Simulation summary

[r2SCAN+rVV10] hydroxylated α-Al2O3(0001) surface with 15.3 bridging OH groups per nm², band of the Al-O stretch of OH bonded to two Al (mixed with the bend of OH bonded to two Al; 3 modes per cell) at the reacting site after the step O-H* + MoCl5 → O-MoCl4* + HCl, simulation cell of 1.4 nm² (remark: not checked against measurements; the product may have lower forms; less sure, as it couples to atoms that were held): infrared intensity per cell for polarization perpendicular to the surface = 26 km/mol
[r2SCAN+rVV10] β-Si3N4(0001) covered with NH2 (6.0 nm⁻²) and NH (6.0 nm⁻²), band of the antisymmetric N-H stretch of weakly hydrogen-bonded NH2 bonded to Si (3 modes per cell) at the reacting site before the step N-H* + SiPh(OMe)3 → N-SiPh(OMe)2* + MeOH, simulation cell of 1.5 nm² (remark: not checked against measurements): infrared intensity per cell for polarization perpendicular to the surface = 11 km/mol
[DFT (PBEsol)] α-cristobalite SiO2(101) with 4.9 single silanols per nm², band of the bend of OH bonded to Si (mixed with the Si-O stretch of OH bonded to Si; motion of the slab's own bonds; one mode per cell) at the reacting site before the step B-O-H* + Hf(NMe2)4 → B-O-Hf(NMe2)3* + HNMe2 (earlier: BCl3 binds at O-H and loses Cl as HCl, then H2O replaces the grafted group's Cl with OH, releasing HCl (twice)), 1.6 nm² cell (remark: not checked against measurements): infrared intensity per cell for polarization perpendicular to the surface = 38 km/mol
[DFT (PBEsol)] otherwise H-saturated Si(110) surface, band of the Si-Si stretch of SiH3 bonded to Si (mixed with the motion of the slab's own bonds; one mode per cell) at the reacting site after the step Si2H6(g) → SiH3* + SiH3* (at two bonded surface atoms (bare Si and bare Ge)), simulation cell of 1.3 nm² (remark: not checked against measurements; the product may have lower forms; less sure, as it couples to atoms that were held; rough, from few k-points): infrared band strength per cell, summed over the two in-plane axes = 13 km/mol
[rev-vdW-DF2] clean Ir(111), band of the up-and-down vibration of H bonded to three Ir (one mode per cell) at the reacting site after the step SiHMe3 → SiMe3* + H*, simulation cell of 1.0 nm² (remark: not checked against measurements; the product may have lower forms): infrared intensity per cell for polarization perpendicular to the surface = 0.0 km/mol
[DFT (PBEsol)] clean Al(111), band of the rock of CH3 bonded to N (mixed with the motion of the slab's own bonds; Al-N stretch of N bonded to Al and two C; the 4th highest in wavenumber of 4 such; one mode per cell) at the reacting site after the step SiMe3(NMe2) → SiMe3* + NMe2*, simulation cell of 1.1 nm² (remark: not checked against measurements; the product may have lower forms): infrared intensity per cell for polarization perpendicular to the surface = 0.5 km/mol
[DFT (PBEsol)] clean Ru(0001), band of the torsion of CH3 bonded to Ru and Si (2 modes per cell) at the reacting site before the step Cl* + SiMe3* → SiMe3Cl (earlier: SiMe3Cl dissociates at its bond to Cl), simulation cell of 1.0 nm² (remark: not checked against measurements): infrared intensity per cell for polarization perpendicular to the surface = 3.7 km/mol
[r2SCAN+rVV10] OH-terminated 4H-SiC(0001) (one OH per surface Si atom), band of the Si-O stretch of OH bonded to Si (3 modes per cell) at the reacting site before the step O-H* + SiMe3(NMe2) → O-SiMe3* + HNMe2, simulation cell of 1.0 nm² (remark: not checked against measurements; an idealized termination): infrared intensity per cell for polarization perpendicular to the surface = 100 km/mol
[DFT (PBEsol)] hydroxylated (-111)-oriented monoclinic HfO2 surface with 2.3 × 10¹⁴ terminal and 2.3 × 10¹⁴ bridging OH per cm², band of the scissor of CH2 bonded to two C (mixed with the antisymmetric deformation of CH3 bonded to C; one mode per cell) at the reacting site after the step O-H* + Si(nPr)Cl3 → O-Si(nPr)Cl2* + HCl, simulation cell of 1.3 nm² (remark: not checked against measurements; the product may have lower forms; rough, from few k-points): infrared band strength per cell, summed over the two in-plane axes = 0.2 km/mol
[rev-vdW-DF2] p(2×2) asymmetric-dimer phase of bare Ge(100), band of the rock of CH2 bonded to C and N (mixed with the rock of CH3 bonded to C; N-C stretch of CH3 bonded to N; the higher in wavenumber of 2 such; one mode per cell) at the reacting site after the step Hf(NEtMe)4 → Hf(NEtMe)3* + NEtMe*, simulation cell of 1.3 nm² (remark: not checked against measurements; the product may have lower forms): infrared intensity per cell for polarization perpendicular to the surface = 1.6 km/mol
[rev-vdW-DF2] clean Rh(111), band of the rock of CH3 bonded to Al and Rh (the higher in wavenumber of 2 such; one mode per cell) at the reacting site after the step AlMe3 → AlMe2* + Me*, simulation cell of 1.0 nm² (remark: not checked against measurements; the product may have lower forms): infrared intensity per cell for polarization perpendicular to the surface = 0.0 km/mol
[r2SCAN+rVV10] GaN(10-10), with one NH2 on each top Ga and one H on each top N, band of the Ga-N stretch of NH2 bonded to Ga and Hf (mixed with the Ga-N stretch of NH bonded to Ga and Hf; Hf-N stretch of NH bonded to Ga and Hf; one mode per cell) at the reacting site after the step N-H* + HfCl4 → N-HfCl3* + HCl, 1.0 nm² cell (remark: not checked against measurements; the product may have lower forms): infrared intensity per cell for polarization perpendicular to the surface = 14 km/mol